Computed values

cubic Fe (iron) [Im-3m], interstitial nitrogen atom at the 1/2⟨111⟩ edge dislocation, dislocation with b = 1/2⟨111⟩ lying along ⟨112⟩ in the (110) slip plane, defect–image distance 7.0 Å along the line
functional: RPBE
N nearest-neighbour distance in bulk: 1.76 angstrom
net charge on the nitrogen atom from Löwdin population analysis, in the bulk: -0.87 e

clean Si(001)-(2×1) surface, band of the Si-B stretch of BH2 bonded to Si (mixed with the motion of the slab's own bonds; one mode per cell) at the reacting site after the step BH3(g) → BH2* + H* (at the two atoms of one dimer (bare Si and bare Si)), supercell cross-section 2.4 nm²
functional: r2SCAN+rVV10
remark: the product may have lower forms
harmonic vibrational wavenumber ν̃: 696 cm^-1
harmonic wavenumber with deuterium substituted for hydrogen: 641 cm^-1

a-In–Ga–Zn–O with cation ratio In:Ga:Zn = 1:3:6, O atom (bonded to 2 Ga and 2 Zn at 1.83 to 2.47 Å), quenched sample no. 4, free of defects
functional: DFT-r2SCAN
remark: such values missed their lab check; a learned potential made the glass
C_Q(¹⁷O): 3.45 MHz
EFG asymmetry parameter η: 0.66

the reaction MoI2* + H* → MoI* + HI* on Si-terminated tetragonal MoSi2(112)
functional: rev-vdW-DF2
remark: the saddle has no imaginary mode on a rigid slab
Mo-I bond length in the transition state (breaking bond): 4.85 angstrom
I···H distance in the TS geometry (bond making): 1.71 angstrom
total net Bader charge of the adsorbed species in the TS geometry: -0.12 e
ZPVE correction to the forward barrier height: -0.07 eV

intermediate IM2 in the attack of HF on In(OH)2(H2O)-PH2 (a molecular model of InP) leading to In–P cleavage in water, 3 further explicit waters, etchant at 1 mol/L, a path on which the metal first binds the new group; at this point: with the bond whole and a new group other than water on the metal
functional: ωB97M-V/SMD//B3LYP-D4
WBI of the In–P bond to the leaving group: 0.43
IAO partial charge of the central In: 1.49 e
IAO partial charge of the leaving phosphorus atom: 0.19 e
new-bond In–F Wiberg index: 0.41

W(110) (clean surface), reaction Mo(PhEt)2 → C16H19Mo* + H* (by C-H scission; Mo(PhEt)2 = bis(ethylbenzene)molybdenum) at a full inhibitor layer of aniline (bound by aniline → C6H6N* + ½ H2; 2.0 per nm²), less one molecule per cell,, simulation cell cross-section 1.48 nm²
functional: optB88-vdW//r2SCAN+rVV10
remark: not checked against measurements
surface reaction barrier starting from the adsorbed state: 0.46 eV

S at the coincidence interface of Cu(111) with Ru(0001), one solute atom per 0.72 nm², matched at 13:12 surface cells, rotated by 16.1°, Ru strained by -2.7% and -2.7%
functional: DFT-r2SCAN
remark: this method missed its lab check; an idealized interface, with no sites tried inside the Ru; the conductor would break within itself first
ΔW_sep per solute atom (Rice-Wang), solute on the Cu fracture surface, negative for embrittlement: -1.62 eV
change in work of separation per area for cleavage that leaves the solute on copper: -0.36 J/m²

3C-silicon carbide [F-43m], substitutional Mo on the Si site (Mo_Si), each chemical potential set to the energy per atom of the pure element
functional: DFT-HSE06
remark: a hybrid suits this metal reservoir poorly; not checked against measurements
midgap formation energy: 3.76 eV
stable charge state q at midgap E_F: 1 e
formation energy at the VBM for charge state +2: 2.00 eV
formation energy at the VBM for charge state +1: 2.64 eV
formation energy at the VBM for charge state 0: 3.92 eV

gaseous SiBr3
functional: PBE0-D3(BJ)
coordination bond length Si-Br, central atom to ligand: 2.213 angstrom
IAO charge on the central Si: 0.61 e
QTAIM atomic charge q(Si) at the central atom: 1.94 e

free-standing ZrO2 slab (parent phase: monoclinic P21/c, orientation: (111), cation layers: 5), 4 substitutional (NH)_O per 49 Å² of each surface
functional: r2SCAN+rVV10
remark: not checked against measurements
effective CN in cation plane 1, numbered from the surface inward and averaged over both faces: 5.6
effective CN in cation plane 2, numbered from the surface inward and averaged over both faces: 6.7
effective CN in cation plane 3, numbered from the surface inward and averaged over both faces: 6.7

S substituting for Co at the coincidence interface of B20 CoSi(001) with Ru(0001), solute coverage 1 atom per 0.96 nm², 5:15 coincidence cell, 11.6° rotation, Ru strained 2.5% and -1.4%
functional: RPBE
remark: the same calculation in r2SCAN missed its lab check; an idealized interface, with no sites tried inside the Ru; the interface was relaxed in a higher electronic state; the host has moments that may be an artifact; the conductor would break within itself first
ΔW_sep per solute atom (Rice-Wang), solute on the Ru fracture surface, negative for embrittlement: -3.15 eV

a-In–Ga–Zn–O with cation ratio In:Ga:Zn = 1:1:4, O atom (bonded to 1 In and 3 Zn; 3.84 Å from the defect) at interstitial H (charge -1; as H on metal; nearest metals Zn at 1.7 Å, In at 1.8 Å, Zn at 2.6 Å, Ga at 3.2 Å and Zn at 3.2 Å)
functional: HSE06 on r2SCAN geometries
remark: such values missed their lab check; a learned potential made the glass; usually not the lowest form at this charge
C_Q(¹⁷O): 2.44 MHz

amorphous SiO2 surface bearing 4.1 OH groups per nm², reaction C2H2N3* + H2 → triazole + H* at a full inhibitor layer of 1,2,4-triazole (bound by triazole + OH* → C2H2N3* + H2O; 3.4 per nm²), 1.45 nm² supercell, gas pressure 10 Pa
functional: transition-state theory on optB88-vdW//r2SCAN+rVV10
remark: r2SCAN+rVV10 missed its lab check on layers' densities and losses; one patch of a glass that a learned potential made; the slab has a lower form
Arrhenius activation energy of the reaction from the adsorbed state at 250 °C: 1.44 eV
log k (base 10, k in s⁻¹) for the surface reaction from the adsorbed state at 250 °C: -3.3
lg(k_rev/s⁻¹), T = 250 °C: 0.0
E_A (Arrhenius) for volatile product desorption at 250 °C: 0.71 eV
base-10 logarithm of the product desorption rate constant in s⁻¹ at 250 °C: 9.5
log10 of the reaction probability at 250 °C: -16.0

amorphous In-Ga-Zn oxide (In:Ga:Zn = 3:1:1), In atom (bonded to 6 O; 3.06 Å from the defect) at an O vacancy holding one H (charge -1; as H on metal; the missing O was bonded to 3 In; nearest metals In at 1.8 Å, In at 2.0 Å, In at 2.5 Å, Zn at 2.6 Å and In at 3.6 Å)
functional: DFT-r2SCAN
remark: not checked against measurements; a learned potential made the glass; metals trap two of the electrons, and in HSE06 such forms are almost never as stable as charge +1; without the cell's charged background, about 0.2 eV higher per unit of positive charge; with the core hole its sign may differ
initial-state In 1s core-level binding energy shift relative to the In average in the defect-free film: -0.18 eV
In 1s binding energy shift without final-state effects, relative to the same atom in the absence of the defect: 0.10 eV

a-In–Ga–Zn–O with cation ratio In:Ga:Zn = 3:2:1, O atom (bonded to 4 In; 3.71 Å from the defect) at an O vacancy holding one H (charge -1; as H on metal; the missing O was bonded to 2 In and 2 Ga; nearest metals Ga at 2.0 Å, In at 2.1 Å, In at 2.2 Å, Ga at 2.2 Å and In at 3.5 Å)
functional: LAK on r2SCAN geometries
remark: such values missed their lab check; a learned potential made the glass; metals trap two of the electrons, and in HSE06 such forms are almost never as stable as charge +1
C_Q(¹⁷O): 3.26 MHz

the gas-phase reaction Ru(CO)5 → Ru(CO)4 + CO
functional: a collision-limit estimate on ωB97M(2)//PBE0-D3(BJ) with Lindemann falloff
remark: not checked against measurements
log10 of the upper-bound first-order rate constant (s⁻¹) at 300 °C under 100 Pa of N2: 4.5

reaction Ru(acac)2(CO)2(g) + 2 BH3(g) → Ru(s) + 2 BH2OC(CH3)(CHC(CH3)(O))(g) + 1/4 Hacac(g) + 3/4 CO2(g), Hacac: acetylacetone (enol), acac: acetylacetonate
functional: CCSD(T) with measured sublimation enthalpies
ΔH_298K for the reaction: -4.02 eV

one H2 molecule on free-standing graphene with a six-atom hole (one ring)
functional: RPBE-D3(0) on r2SCAN+rVV10 geometries
remark: r2SCAN+rVV10 missed its lab check on the few such cases measured; the molecule can also react with the sheet
adsorption energy E_ads in the physisorbed state (negative when bound): -0.064 eV

amorphous InGaZnO4 with 7.7 oxygen atoms per nm² of its clean surface exchanged for chlorine at 2 Cl per O, 1.16 nm^2 surface supercell
functional: r2SCAN+rVV10
remark: a rebuilt layer, which a real surface needn't reach; from a provisional projection; one patch of a glass that a learned potential made
initial-state average ICOHP of the back bonds to O left unbroken, for surface Ga that gains 1 added Cl neighbours: -5.89 eV
mean ICOHP of the intact Ga–O back bonds after modification, for surface Ga bonded to 1 added Cl: -5.72 eV

Σ55 (756)[11-2] symmetric tilt grain boundary in bcc Ta
functional: RPBE
remark: the same calculation in r2SCAN missed its lab check
grain boundary energy: 1.360 J/m²

wz-Al0.75Sc0.25N:Mg,Zr with 2.08% Mg and 2.08% Zr as percentages of all cation sites, zero stress, one Al34Sc12ZrMgN48 special quasirandom structure (SQS), single-domain
functional: DFT-r2SCAN
remark: the same calculation in r2SCAN+rVV10 missed its lab check
d33: 14.6 pm/V
d31: -5.4 pm/V
d15: -2.6 pm/V
substrate-clamped piezoelectric response d33,f along c: 8.97 pm/V

rutile GeO2 [P42/mnm], Cu on Ge's site, charge -1, spin 1, about D2h symmetry, nucleus: O with 2 Ge at 1.84 to 1.86 Å and 1 Cu at 1.94 Å, 1.94 Å from the atom with the most spin, mean of 4 alike
functional: DFT-HSE06
¹⁷O A_iso: -33.4 MHz
A_dip(¹⁷O) (A∥ = A_iso + 2A_dip): -12.4 MHz
e²qQ/h for ¹⁷O: 8.32 MHz
EFG asymmetry parameter η: 0.33
integrated spin magnetization in the atom's Voronoi volume: 0.135 electrons
site-projected net spin of s character (PAW sphere): 0.009 electrons

H2O adsorbed on the Mo (111) facet
functional: rev-vdW-DF2
ZPE change on adsorption: 0.06 eV
q_Bader(ads): -0.05 e
work function change upon adsorption at one adsorbate per 1.2 nm²: -0.12 eV
highest adsorbate normal-mode frequency (harmonic approximation): 3521 cm^-1

solution equilibrium Cl^- + [Ce(H2O)8]^3+ <=> [CeCl(H2O)7]^2+ + H2O with water as the solvent
functional: r2SCAN-D4/SMD//B3LYP-D4 with 12 explicit outer waters
remark: the same calculation in ωB97M-V/SMD missed its lab check; the method's mean absolute error on like measurements is 1.9 log units; Ce's f orbital was held fixed, which can move it by several kJ/mol
log stability constant (log₁₀ K) at 25 °C: -2.3